Calculated properties

We ran DFT-PBEsol on PtNi3Si4 (#6) (-1.6% biaxial strain in the (001) plane) and found that its density of states within about 0.4 eV of the Fermi energy is 0.290 states/eV per atom, its E_strain is 6.482 meV per atom and its average in-plane normal stress (+ tensile, − compressive) is -5.046 GPa.